Simulation summary

## anatase modification of TiO2, epitaxial (100) film at +2% misfit strain, orthorhombic Imma
r²SCAN+rVV10 results
remark: not checked against measurements
strain energy relative to the stress-free cell: 24.8 meV per formula unit
mean in-plane stress (positive if tensile): 5.5 GPa

## TiO2 in the rutile structure, (111) epilayer at 50% of the pseudomorphic strain on MoO2, SG C2/c
DFT-LDA results
remark: not checked against measurements
strain energy relative to the stress-free cell: 27.4 meV per formula unit
mean in-plane stress (positive if tensile): 5.3 GPa
strain imposed on the film's plane through the basal lattice constant (positive if tensile): 2.89 %
strain imposed on the film's plane through lattice constant c (positive if tensile): -2.76 %

## anatase-phase TiO2 in which tin replaces 1 of the titanium atoms in 8 formula units, (101) epilayer, biaxial strain +2%, SG Cm
DFT-LDA results
remark: not checked against measurements
strain energy relative to the stress-free cell: 25.1 meV per formula unit
mean in-plane stress (positive if tensile): 5.7 GPa

## rutile TiO2 with 2 Al_Ti and 1 V_O per 8-f.u. cell, most energetically favorable configuration examined, (101) film with 0% biaxial misfit strain, symmetry Cm
DFT-LDA results
remark: not checked against measurements
strain energy relative to the stress-free cell: 0.0 meV per formula unit
mean in-plane stress (positive if tensile): 0.0 GPa

## rutile TiO2, (001) film clamped to the lattice of RhO2, space group P42/mnm
r²SCAN+rVV10 results
remark: not checked against measurements
strain energy relative to the stress-free cell: 47.3 meV per formula unit
mean in-plane stress (positive if tensile): -10.4 GPa
imposed biaxial strain (positive if tensile): -2.44 %

## rutile TiO2 with 2 Al_Ti and 1 V_O per 16-f.u. cell, lowest arrangement found, (100) film at 0% biaxial strain, space group Fmm2
DFT-LDA results
remark: not checked against measurements; functionals give different space groups
strain energy relative to the stress-free cell: 0.0 meV per formula unit
mean in-plane stress (positive if tensile): 0.0 GPa

## rutile-phase TiO2 with 1 substitutional Si on the Ti sublattice per 8-formula-unit supercell, coherent (101) epilayer on MoO2 substrate, SG P1
DFT-LDA results
remark: not checked against measurements
strain energy relative to the stress-free cell: 136.6 meV per formula unit
mean in-plane stress (positive if tensile): 11.2 GPa
strain imposed on the film's plane through the basal lattice constant (positive if tensile): 6.83 %
strain imposed on the film's plane through lattice constant c (positive if tensile): -4.72 %

## anatase modification of TiO2, (001) film coherently strained to SrVO3, space group I41/amd
DFT (PBEsol) results
remark: not checked against measurements
strain energy relative to the stress-free cell: 7.0 meV per formula unit
mean in-plane stress (positive if tensile): 3.1 GPa
imposed biaxial strain (positive if tensile): 1.08 %

## Ba-substituted perovskite SrTiO3 (1 Ba on Sr sites per 4 formula units), (111)-oriented film under 0% biaxial strain, space group Pm
DFT-LDA results
remark: not checked against measurements; for one orientation of the dopants; its symmetry isn't settled
strain energy relative to the stress-free cell: 0.0 meV per formula unit
mean in-plane stress (positive if tensile): 0.0 GPa

## KNbO3 in its perovskite form, epitaxial (001) film, -2% in-plane biaxial strain, P4mm symmetry
DFT-LDA results
remark: not checked against measurements
strain energy relative to the stress-free cell: 42.2 meV per formula unit
mean in-plane stress (positive if tensile): -6.6 GPa

## SrTiO3 in its perovskite form, epitaxial (110) film at -3% misfit strain, orthorhombic Imma
DFT-LDA results
remark: not checked against measurements
strain energy relative to the stress-free cell: 116.1 meV per formula unit
mean in-plane stress (positive if tensile): -11.7 GPa

## Hf-substituted perovskite SrTiO3 (1 Hf on Ti sites per 4 formula units), film orientation: (110), biaxial strain: +2%, SG: P1
DFT (PBEsol) results
remark: not checked against measurements; for one orientation of the dopants
strain energy relative to the stress-free cell: 37.9 meV per formula unit
mean in-plane stress (positive if tensile): 5.1 GPa